PBEsol on HSE06 geometries gives the Fe(C) defect in diamond (C) (charge -1, spin 1/2, about C3v symmetry, nucleus: C with 4 C at 1.52 to 1.55 Å, 3.97 Å from the atom with the most spin, mean of 3 alike) an isotropic ¹³C hyperfine coupling a of 15.2 MHz, an axial ¹³C hyperfine coupling b (A∥ = a + 2b) of 1.10 MHz and a net spin on the atom (in its Voronoi cell) of 0.009 electrons.

DD-PBE0 on HSE06 geometries gives the Pt(i) defect in 4H-SiC (4H polytype, charge -1, spin 1/2, about C1 symmetry, nucleus: C with 3 Si at 1.79 to 1.91 Å and 1 Pt at 2.02 Å, 2.39 Å from the atom with the most spin) an isotropic ¹³C hyperfine coupling a of 25.4 MHz, an axial ¹³C hyperfine coupling b (A∥ = a + 2b) of 8.49 MHz and a net spin on the atom (in its Voronoi cell) of 0.086 electrons.

PBEsol on HSE06 geometries predicts that the (C(B) + C(N)) complex in cubic BN (charge +1, spin 1/2, about Cs symmetry, nucleus: C with 1 C at 1.50 Å and 3 N at 1.51 to 1.52 Å, part of the defect, 1.5 Å from the atom with the most spin) has an isotropic ¹³C hyperfine coupling a of -8.80 MHz, an axial ¹³C hyperfine coupling b (A∥ = a + 2b) of 0.45 MHz and a net spin on the atom (in its Voronoi cell) of 0.000 electrons.

PBEsol on HSE06 geometries gives the (Al(Zr) + C(O)) complex in monoclinic ZrO2 (P21/c, #14) (charge +2, spin 1/2, on the O site with 3 Zr at a mean 2.09 Å, about C1 symmetry, nucleus: C with 2 O at 1.34 to 1.38 Å, 1 Al at 1.94 Å and 1 Zr at 2.63 Å, part of the defect and with the most spin) an isotropic ¹³C hyperfine coupling a of 34.3 MHz, an axial ¹³C hyperfine coupling b (A∥ = a + 2b) of 45.9 MHz and a net spin on the atom (in its Voronoi cell) of 0.460 electrons.

HSE06 predicts that the (C(Al) + C(Al)) complex in α-Al2O3 (R-3c, #167) (charge +3, spin 1/2, about C1 symmetry, nucleus: C with 3 O at 1.26 to 1.31 Å, part of the defect, 2.83 Å from the atom with the most spin) has an isotropic ¹³C hyperfine coupling a of -0.20 MHz, an axial ¹³C hyperfine coupling b (A∥ = a + 2b) of 0.80 MHz and a net spin on the atom (in its Voronoi cell) of 0.000 electrons.